Simulation summary

With PBEsol, we obtain for a (010)-oriented surface of HfTa3C4 (#65) a surface energy of 1.86 J/m².

With r2SCAN, we obtain for a (131)-oriented surface of ZrTi2Sb (#63) a surface energy of 1.51 J/m².